Simulation summary

gaseous CuCl(NCMe)⁻, doublet, rearranged, anion of: (acetonitrile)chlorocopper by ωB97X-D3(BJ) => net Hirshfeld charge on the Cu atom 0.18 e, net Hirshfeld charge on the Cl atom -0.56 e, Hirshfeld spin population on the Cu atom 0.11, Hirshfeld spin population on the Cl atom 0.01